| formula | case | theory | remark | result |
|---|---|---|---|---|
| gaseous Si(GeH3)Cl3 | name: trichloro(germyl)silane | PBE0-D3(BJ)//ωB97X-D3(BJ) | - | vertical ionization energy 10.28 eV |
| gaseous SiCl3(OtBu) | name: (tert-butoxy)trichlorosilane | ωB97M-V//ωB97X-D3(BJ) | not checked against measurements | vertical ionization energy 10.75 eV; ionization energy (adiabatic) 9.89 eV; electron affinity E(optimized neutral) − E(optimized anion) 0.24 eV; VDE of the anion 2.47 eV |
| gaseous GaF2(NH2) | name: amidodifluorogallium | B2GP-PLYP-D3(BJ)//ωB97X-D3(BJ) | - | vertical ionization energy 10.89 eV |
| gaseous SeCl(NMe2) | name: chloro(dimethylamido)selenium | ωB97M-V//ωB97X-D3(BJ) | not checked against measurements | vertical ionization energy 8.78 eV; ionization energy (adiabatic) 8.15 eV; electron affinity (adiabatic, anion in loosely held pieces) 1.64 eV |
| gaseous AuO | name: gold monoxide | r²SCAN-D4//ωB97X-D3(BJ) | not checked against measurements | vertical ionization energy 9.96 eV; ionization energy (adiabatic) 10.00 eV; vertical electron affinity 2.25 eV; electron affinity E(optimized neutral) − E(optimized anion) 2.30 eV; VDE of the anion 2.24 eV |
| gaseous ZnF(acac) | name: (acetylacetonato)fluorozinc | B2GP-PLYP-D3(BJ)//ωB97X-D3(BJ) | not checked against measurements | vertical ionization energy 9.34 eV; ionization energy (adiabatic) 8.88 eV; vertical electron affinity 0.11 eV; electron affinity E(optimized neutral) − E(optimized anion) 0.46 eV; VDE of the anion 0.73 eV |
| gaseous SnMe2(iPr) | name: isopropyldimethyltin | PBE0-D3(BJ)//ωB97X-D3(BJ) | not checked against measurements | vertical ionization energy 6.99 eV; ionization energy (adiabatic) 6.18 eV; vertical electron affinity 0.90 eV; electron affinity E(optimized neutral) − E(optimized anion) 1.55 eV; VDE of the anion 1.92 eV |
| gaseous BiCl2 | name: bismuth dichloride | B2GP-PLYP-D3(BJ)//ωB97X-D3(BJ) | not checked against measurements | vertical ionization energy 8.35 eV; ionization energy (adiabatic) 8.32 eV; vertical electron affinity 1.91 eV; electron affinity E(optimized neutral) − E(optimized anion) 2.39 eV; VDE of the anion 3.39 eV |
| gaseous GeMe3(SiMe3) | name: trimethyl(trimethylsilyl)germane | PBE0-D3(BJ)//ωB97X-D3(BJ) | not checked against measurements | vertical ionization energy 8.39 eV; ionization energy (adiabatic) 7.57 eV |
| gaseous BH2(SiMe3) | name: (trimethylsilyl)borane | B2GP-PLYP-D3(BJ)//ωB97X-D3(BJ) | not checked against measurements | vertical ionization energy 9.65 eV; adiabatic ionisation energy to the rearranged cation 8.29 eV; vertical electron affinity 0.31 eV; electron affinity E(optimized neutral) − E(optimized anion) 0.58 eV; VDE of the anion 0.73 eV |
| gaseous PtBr2(CO)2 | name: dibromodicarbonylplatinum | PBE0-D3(BJ)//ωB97X-D3(BJ) | not checked against measurements | vertical ionization energy 9.41 eV; ionization energy (adiabatic) 9.09 eV; vertical electron affinity 1.25 eV; electron affinity E(optimized neutral) − E(optimized anion) 2.02 eV; VDE of the anion 2.96 eV |
| gaseous Ir(MeCp)(CO) | name: carbonyl(methylcyclopentadienyl)iridium | PBE0-D3(BJ)//ωB97X-D3(BJ) | not checked against measurements; a ground state's spin is unsure | vertical ionization energy 6.99 eV; ionization energy (adiabatic) 6.74 eV; vertical electron affinity 1.19 eV; electron affinity E(optimized neutral) − E(optimized anion) 1.51 eV |
| gaseous Ga(allyl)3 | name: tris(allyl)gallium | PBE0-D3(BJ)//ωB97X-D3(BJ) | not checked against measurements | vertical ionization energy 7.86 eV; ionization energy (adiabatic) 7.29 eV; electron affinity E(optimized neutral) − E(optimized anion) 0.58 eV; VDE of the anion 1.40 eV |
| gaseous MoBr(CO) | name: bromo(carbonyl)molybdenum | CCSD(T)//ωB97X-D3(BJ) | not checked against measurements | vertical ionization energy 8.41 eV; ionization energy (adiabatic) 7.99 eV; vertical electron affinity 1.21 eV; electron affinity E(optimized neutral) − E(optimized anion) 1.56 eV; VDE of the anion 1.86 eV |
| gaseous AlCpH2 | name: (cyclopentadienyl)dihydridoaluminium | B2GP-PLYP-D3(BJ)//ωB97X-D3(BJ) | not checked against measurements | vertical ionization energy 8.53 eV; ionization energy (adiabatic) 8.27 eV |
| gaseous Me2S | name: dimethyl sulfide | CCSD(T)//ωB97X-D3(BJ) | - | vertical ionization energy 8.74 eV; ionization energy (adiabatic) 8.65 eV |